We ran HSE06 on monoclinic P2S6VZn (C2, No. 5) and found that its theoretical band gap is 2.98 eV.